DFT results

crystal & symmetry & functional & result \\
\hline
Al4 As7 Ga1 In3 Sb1 & Pm, monoclinic & HSE06 & density ρ 4.735 g/cm3; nearest-neighbor distance averaged over all atoms 2.513 Å; lattice parameter a 7.230 Å; unit cell dimension b 4.159 Å; c-axis length 13.84 Å; β (conventional cell) 100.1 degrees \\
BeZn3Te2S2 & Cmm2 & PBEsol & density ρ 4.966 g/cm3; nearest-neighbor distance averaged over all atoms 2.312 Å; lattice parameter a 7.896 Å; unit cell dimension b 7.976 Å; c-axis length 5.570 Å; mean nearest-neighbour (NN) distance of tellurium for a coordination number of 4 2.537 Å \\
Hf1 In2 Rh8 Ti5 & P2/m, monoclinic & r2SCAN & density ρ 9.854 g/cm3; nearest-neighbor distance averaged over all atoms 2.648 Å; mean nearest-neighbour (NN) distance of hafnium for a coordination number of 8 2.738 Å; mean nearest-neighbour (NN) distance of titanium for a coordination number of 8 2.712 Å \\
Cs1 Rb1 Se6 & P1, triclinic & HSE06 & density ρ 3.919 g/cm3; nearest-neighbor distance averaged over all atoms 2.656 Å; lattice parameter a 4.952 Å; unit cell dimension b 10.19 Å; c-axis length 11.73 Å; mean nearest-neighbour (NN) distance of cesium for a coordination number of 11 3.903 Å \\
Br5 Cl1 Cs1 In1 Pb1 & P1, triclinic & PBEsol & density ρ 4.075 g/cm3; nearest-neighbor distance averaged over all atoms 2.754 Å; lattice parameter a 7.302 Å; unit cell dimension b 7.370 Å; c-axis length 7.699 Å; average nearest-neighbor distance for chlorine atoms 2.539 Å \\
Al6 Ir1 Ru1 Ta4 & P$\bar{3}$m1, trigonal & r2SCAN & density ρ 10.69 g/cm3; nearest-neighbor distance averaged over all atoms 2.633 Å; lattice parameter a 5.125 Å; c-axis length 8.051 Å; mean nearest-neighbour (NN) distance of ruthenium for a coordination number of 6 2.505 Å; mean nearest-neighbour (NN) distance of iridium for a coordination number of 6 2.517 Å \\
B1 Co2 Fe1 & Pna2$_1$, orthorhombic & r2SCAN & density ρ 8.080 g/cm3; nearest-neighbor distance averaged over all atoms 2.045 Å; lattice parameter a 5.260 Å; unit cell dimension b 4.361 Å; c-axis length 6.612 Å; mean nearest-neighbour (NN) distance of iron for a coordination number of 2 2.086 Å \\
Cd4 Pb1 S8 Sn3 & Pmm2, orthorhombic & r2SCAN & density ρ 5.786 g/cm3; nearest-neighbor distance averaged over all atoms 2.759 Å; lattice parameter a 3.991 Å; unit cell dimension b 11.44 Å; c-axis length 7.981 Å; mean nearest-neighbour (NN) distance of lead for a coordination number of 6 2.944 Å \\
Nb4NiPt3 & Fmm2 & r2SCAN & density ρ 13.37 g/cm3; nearest-neighbor distance averaged over all atoms 2.757 Å; lattice parameter a 5.523 Å; unit cell dimension b 9.163 Å; c-axis length 9.969 Å; mean nearest-neighbour (NN) distance of platinum for a coordination number of 12 2.814 Å \\
Al1 Cl4 F4 Rb2 Sc1 & I4/mmm, tetragonal & r2SCAN & density ρ 3.023 g/cm3; nearest-neighbor distance averaged over all atoms 2.272 Å; lattice parameter a 5.475 Å; c-axis length 16.88 Å; mean nearest-neighbour (NN) distance of scandium for a coordination number of 4 2.050 Å; mean nearest-neighbour (NN) distance of aluminum for a coordination number of 4 1.821 Å \\
Pt1 S1 Se1 Te2 Ti1 & P1, triclinic & r2SCAN+rVV10 & density ρ 7.136 g/cm3; nearest-neighbor distance averaged over all atoms 2.490 Å; lattice parameter a 7.080 Å; unit cell dimension b 7.107 Å; c-axis length 7.297 Å; mean nearest-neighbour (NN) distance of selenium for a coordination number of 3 2.546 Å \\
Cd1 Hg2 Te4 Zn1 & Cm, monoclinic & PBEsol & density ρ 6.877 g/cm3; nearest-neighbor distance averaged over all atoms 2.738 Å; lattice parameter a 30.73 Å; unit cell dimension b 4.517 Å; c-axis length 7.837 Å; β (conventional cell) 104.7 degrees \\